Simulation summary

When the reaction B-O + NH3 → B-NH2 + H-O of one molecule with one B-O bond in BPSG (Si₂₈B₆P₄O₇₅ model, Si:B:P = 14:3:2) (for cleavage of one typical 1.37 Å bond between the B under attack (bound to 3 O) and the departing O (bound to 1 B and 1 Si, bond angle 138°)) is calculated with r2SCAN+rVV10 (remark: not checked against measurements; the glass is a bond-switching model), the encounter complex energy relative to the infinitely separated molecule and glass is -0.72 eV.

When the reaction Si-O + HF → Si-F + H-O of one molecule with one Si-O bond in PSG with a 1:8 P:Si atomic ratio (modeled as Si₃₂P₄O₇₄) (one typical bond, r = 1.6 Å, θ(Si–O–Si) = 156°, nearest neighbors of attacked Si: 4 O, of leaving O: 2 Si) is calculated with PBE0-D3(BJ) on r2SCAN+rVV10 geometries (remark: not checked against measurements; the glass is a bond-switching model), the encounter complex energy relative to the infinitely separated molecule and glass is -0.43 eV.